crystal  symmetry  functional  density [g/cm³]  mean distance to the nearest neighbour [Å]  lattice constant a [Å]  lattice constant b [Å]  lattice constant c [Å]  β of the conventional cell [°]
Cl4FHLa2  C2/m  HSE06+D3  3.814  2.627  27.20  4.090  7.128  105.1